Calculated properties

| formula | symmetry | case | functional | total spin magnetic moment of the cell [μB] | highest spin magnetic moment among all atomic sites [μB] |
|---|---|---|---|---|---|
| Li<sub>2</sub>RaSiS<sub>4</sub> | I-42m | neutral V<sub>Ra</sub> center, 32-atom cell | r²SCAN | 1.926 | 0.129 |